WC run on Ca2SbH in P4/nmm finished: orientationally averaged effective hole mass (harmonic average) = 0.416 m_0
vdW-DF2 run on MgGa2Se3Te in P1 finished: orientationally averaged effective hole mass (harmonic average) = 0.315 m_0
DFT-LDA run on AuScS2 in R-3m finished: orientationally averaged effective hole mass (harmonic average) = 0.369 m_0, arithmetic mean of the Voigt and Reuss shear moduli = 18.18 GPa, polycrystalline Young's modulus (Hill) = 50.50 GPa, elastic stiffness constant C11 = 83.96 GPa, elastic stiffness constant C12 = 38.25 GPa
r²SCAN run on B3N2As in C222 finished: orientationally averaged effective hole mass (harmonic average) = 0.346 m_0
r²SCAN+D3(BJ) run on W4Se3STe4 in Cm finished: orientationally averaged effective hole mass (harmonic average) = 1.146 m_0, highest Gamma-point phonon wavenumber of the calculated cell = 365.5 cm-1, enthalpy of mixing ΔH_mix from the Pm end members WSeTe and WSTe = 2.239 meV/atom
GGA-PBEsol run on ordered AlAs0.2Sb0.8 in Imm2 finished: orientationally averaged effective hole mass (harmonic average) = 0.306 m_0, arithmetic mean of the Voigt and Reuss shear moduli = 30.43 GPa, polycrystalline Young's modulus (Hill) = 77.40 GPa, ν_VRH = 0.272, empirically predicted hardness H_V = 4.594 GPa
TASK run on Mg6HfO8 in Fm-3m (remark: doubtful) finished: orientationally averaged effective hole mass (harmonic average) = 2.025 m_0
BEEF-vdW run on YInS3 in R3c (remark: doubtful) finished: orientationally averaged effective hole mass (harmonic average) = 1.197 m_0
rVV10 run on lithium aluminum selenide (LiAlSe2) in P-4m2 finished: orientationally averaged effective hole mass (harmonic average) = 0.479 m_0, arithmetic mean of the Voigt and Reuss shear moduli = 16.04 GPa, polycrystalline Young's modulus (Hill) = 39.55 GPa, elastic stiffness constant C11 = 70.62 GPa, elastic stiffness constant C12 = 18.49 GPa
optPBE-vdW run on Rb2Li4PSb in Pmm2 finished: orientationally averaged effective hole mass (harmonic average) = 0.384 m_0, arithmetic mean of the Voigt and Reuss shear moduli = 11.68 GPa, polycrystalline Young's modulus (Hill) = 29.17 GPa, ν_VRH = 0.249, longitudinal wave velocity of the polycrystalline aggregate = 3.572 km/s
r²SCAN+D3(BJ) run on Li2BiSbTe4 in P2/m finished: orientationally averaged effective hole mass (harmonic average) = 0.715 m_0
PBEsol+D3(BJ) run on ordered InP0.4As0.6 in I-4m2 (remark: doubtful: the gap is so narrow that the bands may be inverted) finished: orientationally averaged effective hole mass (harmonic average) = 0.049 m_0